Simulation summary

r2SCAN with semicore states run on amorphous phase of InGaZnO4 (270 K/ps quench), Zn atom (bonded to 4 O at 1.94 to 2.04 Å), pristine structure from quench run 5 (remark: such values missed their lab check; a learned potential made the glass) finished: quadrupole coupling C_Q of ⁶⁷Zn = 27.1 MHz